First-principles data

CCdTi<sub>2</sub> [R3m] was studied in DFT-PBEsol, where its mean atomic volume equals 14.6 Å^3/atom. H<sub>3</sub>NiZn [Pm-3m] was studied in r²SCAN+rVV10, where its mean atomic volume equals 7.0 Å^3/atom. Within DFT-PBEsol, AsBa<sub>4</sub>BrClRh [P2/m] (under uniaxial strain of +2% in the [010] direction) is found to have a mean atomic volume of 34.5 Å^3/atom. Mg<sub>3</sub>O<sub>4</sub>Zn [Cmmm] was studied in MS1, where its mean atomic volume equals 9.5 Å^3/atom. Within DFT-HSE06, Co2HfSi2 [I4/mmm] (-0.75% biaxial strain in the (100) plane) is found to have a mean atomic volume of 12.9 Å^3/atom. GaN<sub>2</sub>Nb<sub>4</sub>Si [P-6m2] was studied in DFT-PBEsol, where its mean atomic volume equals 13.7 Å^3/atom. Within DFT-PBEsol, In5GaP4As2 [P1] is found to have a mean atomic volume of 25.3 Å^3/atom. Y3LiNiCuAl3 [P-6] was studied in DFT-PBEsol, where its mean atomic volume equals 18.9 Å^3/atom. Within DFT-HSE06, Ba2AsI [R-3m] is found to have a mean atomic volume of 42.2 Å^3/atom. Ag<sub>3</sub>In<sub>3</sub>TiZn<sub>3</sub>Zr<sub>2</sub> [Cmm2] was studied in DFT-r2SCAN, where its mean atomic volume equals 18.3 Å^3/atom. Ba<sub>2</sub>O<sub>6</sub>SnZr [P4/mmm] was studied in DFT-HSE06, where its mean atomic volume equals 14.4 Å^3/atom. Within DFT-r2SCAN, Cd<sub>3</sub>HgS<sub>2</sub>Se<sub>2</sub> [R3m] is found to have a mean atomic volume of 27.2 Å^3/atom.